Computed values

| Compound | Symmetry | System | Method | Electron affinity [eV] |
|---|---|---|---|---|
| Al3InAsSb3(11-20) surface | R3m, No. 160 | d_slab = 4.3 Å | rev-vdW-DF2 | 3.5 |
| ordered Ga0.2Al0.8P(1 0 0) surface | I-4m2, No. 119 | d_slab = 3.9 Å | PBE | 3.8 |
| MgCdZn2O4(11-20) surface | P3m1, No. 156 | d_slab = 6.7 Å | PBEsol+D3(BJ) | 4.3 |
| ordered In0.5Al0.5P(1 0 0) surface | P-4m2, No. 115 | d_slab = 10.0 Å | PBEsol | 4.5 |